Computed values

[PBE] tetragonal bismuth oxyselenide (I4/mmm), neutral Se monovacancy, 25-atom cell, μi = μi(pure element): E_form = 2.5 eV
[r2SCAN+rVV10] monoclinic Cu-Zn compound Cu7Zn (P2/m), neutral Cu monovacancy (site 3 of 5), zinc-rich, 32 atoms/cell (remark: doubtful: it includes the strain energy of another functional's geometry): E_form = 1.3 eV